Computed values

Calculations on Ni2CuPtFe in Pm (Pm atomic arrangement with 43% mixed pairs) with r2SCAN (remark: doubtful: it includes the strain energy of another functional's geometry) yield an energy relative to the Pm ordering with 47% unlike pairs of -4.392 meV per atom.